DFT results

matlockite-type LaOI | PBE+D3(BJ) | relative permittivity εr (electronic contribution, averaged over directions) 4.244 | directionally averaged long-wavelength refractive index 2.060 | extraordinary minus ordinary refractive index -0.264